Calculated properties

DFT-PBEsol gives InGaSb<sub>2</sub> (space group P3m1) (-1% biaxial strain in the (0001) plane) a (0001) out-of-plane strain of 0.502 %.